First-principles data

## Na4ScSbO6 (C2, monoclinic)
r2SCAN meta-GGA results
mean Bader charge (Na): 0.86 e
mean Bader charge (Sc): 2.08 e
mean Bader charge (Sb): 2.95 e
mean Bader charge (O): -1.41 e